Calculated properties

SevenNet-l3i5 (machine-learned potential) run on PdNbGe (#107) (remark: doubtful: it relaxed to a cell whose proportions differ from the given one's by over 8%) finished: shear modulus (Hill average) = 23.23 GPa, Young's modulus (Hill average) = 66.66 GPa, elastic constant C11 = 171.3 GPa, elastic constant C12 = 155.5 GPa, elastic constant C13 = 173.9 GPa, elastic constant C33 = 247.4 GPa
r2SCAN meta-GGA run on Rb2Mg2PBi (#99) finished: energy of formation = -0.7 eV per atom
rev-vdW-DF2 run on BiScSb2Se2Te4 (#6) finished: calculated band gap = 0.6 eV
r2SCAN meta-GGA run on Mg5Se4Te (#160) finished: volume = 28 Å³ per atom